reactant complex of the gas-phase ligand exchange Ni(EtCp)2 + AlCl3 → Ni(EtCp)Cl + Al(EtCp)Cl2, triplet; ωB97X-D3(BJ); r(Al–C) for the bond made in the reaction: 2.17 Å; Mayer bond order of the new Al–C bond made by the reaction: 0.58
an intermediate of the gas-phase ligand exchange Rh(EtCp)(cod) + Al(CH3)3 → Rh(CH3)(cod) + Al(EtCp)(CH3)2, singlet, with both the old and the new bonds; cod: 1,5-cyclooctadiene; ωB97X-D3(BJ); r(Al–C) for the bond made in the reaction: 2.15 Å; Mayer bond order of the new Al–C bond made by the reaction: 0.74